DFT results

## C2 Mo1 Si1 (space group P3m1, #156), (10-10) biaxial strain, ε = +1%
r2SCAN results
softest optical mode frequency at q = 0 (negative if unstable): 166.3 cm⁻¹

## CuPt-type InGaP2, (0001) biaxial strain, ε = -1.5%
PBE+D3(BJ) results
volume per atom: 22.5 Å³ per atom

## Pt-Ni compound PtNi2 (space group Cmmm, #65)
LDA results
volume per atom: 11.8 Å³ per atom

## Sn2CGe (space group R3m)
PBEsol results
ρ_calc: 6.133 g/cc
average distance from each atom to its closest neighbor: 2.317 angstrom
lattice parameter a: 3.901 angstrom
unit-cell parameter c: 19.85 angstrom
mean first-shell distance ⟨R⟩ for the Sn site: 2.299 angstrom

## Ag5CoSn2 (space group Pmm2)
MACE-MPA-0 (machine-learned potential) results
softest optical mode frequency at q = 0 (negative if unstable): 29.55 cm⁻¹

## Al3AsSb2 (space group I-4m2)
PBE+D3 results
calculated smallest direct gap: 1.022 eV

## Ni-In compound NiIn2 (space group Fm-3m, #225)
LAK results
formation energy: -0.12 eV per atom

## F1 Ge2 N1 (space group Aem2, #39), at a pressure of 4.5 GPa
PBE0@PBE results
calculated smallest direct gap: 1.964 eV